Simulation summary

a-HfO₂ with 6.7 F/nm², (cyclopentadienyl)tris(dimethylamido)hafnium adsorbed, 1.19 nm² cell | r²SCAN+rVV10 (remark: one patch of a glass that a learned potential made; the slab has a lower form) | shortest distance from the molecule's Hf to the surface's F: 2.24 Å | shortest distance from the molecule's N to the surface's Hf: 2.45 Å | elongation of the molecule's most stretched Hf-N bond on adsorption: 10 % | net Bader charge of the adsorbed molecule: 0.19 e